Simulation summary

With r²SCAN+rVV10, we obtain for the reaction Ga(NMe2)2* + F* + HNMe2(g) → Ga(NMe2)3* + HF(g) at a top Ga atom (originally bonded to 3 N and 3 F) on GaN (0001) slab carrying 0.75 F per top Ga (1.40 nm² surface cell) (remark: not checked against measurements; a state may be metastable; includes a rearrangement of the surface; the polar slab has an unscreened field) a ligand-uptake reaction energy of 1.85 eV.
Calculations on Si on Hf's site next to a vacancy of O in HfO2 (Pca21) (charge +2, at a 3-fold site of O, C1 symmetry, local vibrational mode: the highest of 2, mainly a stretch of O-Si) with RPBE at r²SCAN's lattice (remark: its lab check passed, but had no case like this; the structure may be metastable in r2SCAN) yield a mode frequency (harmonic) of 822 cm-1.
Calculations on a pair made of a vanadium substitutional on Si and a B substitutional on Si in 4H-silicon carbide (lowest-energy configuration for each charge state) with DFT-r2SCAN (remark: the pair may not be bound; not checked against measurements) yield a lowest principal value of the defect elastic dipole, q = -2, Fermi energy at the valence-band maximum (expansion positive) of -1.7 eV, an elastic dipole P_mid (intermediate eigenvalue, positive for outward expansion of the crystal), charge -2, EF = VBM of -1.6 eV and a highest principal component of the elastic dipole tensor, P_max (charge state -2, Fermi level at the valence band maximum, positive for expansion of the host) of 2.7 eV.
Calculations on HfS2 (P-3m1) (1T polytype, in shear on (0001) along [1-100], other stresses relaxed) with r²SCAN+rVV10 (remark: the indices depend on the axes' setting, which may be turned 180° about c from the usual one) yield a shear stress (true) at 1.4% applied shear strain of 0.13 GPa, a shear stress (true) at 3.5% applied shear strain of 0.30 GPa, a shear stress (true) at 5.2% applied shear strain of 0.39 GPa, a shear stress (true) at 6.1% applied shear strain of 0.41 GPa, a shear stress (true) at 7% applied shear strain of 0.44 GPa and a shear stress (true) at 8.7% applied shear strain of 0.45 GPa.
Calculations on a thermal ALD process for MoSi2 with a MoF6 dose, then a SiH3Cl dose, on Mo/Si-terminated tetragonal MoSi2(110) (doses: 10 Pa for 2 s then 100 Pa for 10 s, with 5 s purges) with a mean-field microkinetic model on optB88-vdW//rev-vdW-DF2 (worse than guessing on published processes) (remark: this model missed its lab check; some by-products' volatility is assumed; saturation is unsure, as dense layers rebuild the surface; the window has gaps; a dose's limit may be the assumed depth at some temperatures; near this end, the outcome rests on a by-product's vapour pressure, which is very unsure) yield a lower limit of the ALD temperature window (scanned from 50 to 400 °C) of 50 °C.
Calculations on TS4 of Si-N bond breaking in Si(NHSiH3)F2-NHSiH3 (SiN_x cluster model) by the H2F3⁻ anion in water (3 further explicit waters, etchant at 1 mol/L, associative path; at this point: 2 H transfers) with ωB97M-V/SMD//B3LYP-D4 yield a Wiberg bond order (WBO) of the silicon–nitrogen bond to the leaving group of 0.56, an IAO atomic charge at the Si centre of 1.92 e and an IAO partial charge of the leaving nitrogen atom of -1.10 e.
With r²SCAN molecular dynamics, we obtain for the recoil ejection of H from the surface of Si0.5Ge0.5(100)-(2×1), with one H on each dimer atom, then modified (added HF: 2.4 per nm²) (kick along the outward normal to the H atom, which has 1 H-Ge bond to the surface and lies 1.66 Å below the highest atom, 1.22 nm² cell at 0 K, one trajectory after a recoil of 3.349 eV) a local magnetic moment in the atomic spheres of the H at 2.25 fs of 0.00 μ_B, a local magnetic moment in the atomic spheres of the H at 5.24 fs of 0.00 μ_B, a local magnetic moment in the atomic spheres of the H at 9.71 fs of 0.33 μ_B, a local magnetic moment in the atomic spheres of the H at 16.05 fs of 0.36 μ_B and a local magnetic moment in the atomic spheres of the H at 24.2 fs of 0.38 μ_B.
With DFT-r2SCAN, we obtain for Si diffusion along the coincidence interface of Cu(111) with bcc Ta(110) (14:10 surface cells in registry, relative rotation 10.2°, tantalum strained by 3.1% and -2.7%) (remark: this method missed its lab check; an idealized interface) a Si interstitial/interstitialcy migration energy, [-101] direction of 0.79 eV and a Si interstitial/interstitialcy migration energy, [1-21] direction of 0.79 eV.
With rev-vdW-DF2, we obtain for a 5-atom Ag cluster on bare rutile TiO2(110) (lowest form found, unreacted with the surface) (remark: the same calculation in r2SCAN+rVV10 missed its lab check; depends on the slab's thickness) an Eb = [n E_adatom/slab − E_cluster/slab − (n − 1) E_slab]/n of 1.03 eV, a dissociation energy for loss of one atom as an isolated adatom of 1.72 eV, an excess energy per atom relative to the bulk metal of 0.92 eV, an Eb = (E_slab + n E_atom − E_cluster/slab)/n of 1.85 eV and a dissociation energy into adsorbed 3-atom and 2-atom clusters of 0.93 eV.
With DFT-r2SCAN, we obtain for N on O's site next to interstitial H in Cu2O (Pn-3m) (charge 0, Cs symmetry, local vibrational mode: the highest of 5, mainly a stretch of N-H) (remark: the structure may be metastable in r2SCAN) a mode frequency (harmonic) of 2983 cm-1, a harmonic LVM frequency ω after D-for-H substitution at the defect of 2179 cm-1 and a localised-mode wavenumber in the harmonic approximation for ¹⁵N rather than ¹⁴N on the defect's N site of 2976 cm-1.
Calculations on H2O2/NH3-mediated oxidation of the Ge-Ge bond of Ge(OH)3-GeH3 (cluster model for Ge) in water (3 additional explicit water molecules, 1 M preassociated etchant, stepwise oxidation) with r²SCAN-D4/SMD//B3LYP-D4 (remark: this method missed its lab check) yield a Gibbs free energy of association of the separated reactants into the reactant complex at 25 °C of 16.9 kJ mol⁻¹, a Gibbs free energy of the first transition state (Ge-O bond formation and H transfer) relative to the separated reactants at 25 °C of 28.5 kJ mol⁻¹, a Gibbs free energy of the intermediate (adduct) relative to the separated reactants at 25 °C of 27.4 kJ mol⁻¹, a G(TS2) − G(separated reactants) at 25 °C (TS2: Ge–O formation, Ge–Ge and O–O cleavage, 2 H transfers) of 47.2 kJ mol⁻¹ and a free energy of the product complex with respect to the isolated reactants at 25 °C of -340.9 kJ mol⁻¹.
With r²SCAN molecular dynamics, we obtain for the recoil ejection of Cl from the surface of chlorine-modified germanium (100) (starting surface: clean, p(2×2) asymmetric dimers, amount added: 12.5 atoms/nm²) (PKA: outermost Cl with 1 Cl–Ge bond to the surface, direction: outward normal, cell: 1.28 nm², temperature: 0 K) (remark: this method missed its lab check on differences between elements' cohesive energies) a threshold recoil energy of 4.55 eV and a threshold recoil energy as a multiple of the removal energy without relaxation of 1.28.